formula  space group  case  method  result
rhombohedral yttrium(III) selenide (Y$_2$Se$_3$)  R$\bar{3}$m  free-standing 2D crystal, 1 layer  DFT (LDA)  electron affinity 4.96 eV
ordered Ta$_{0.75}$Nb$_{0.25}$S$_2$  -  free-standing 2D crystal  DFT-PBE  work function 5.96 eV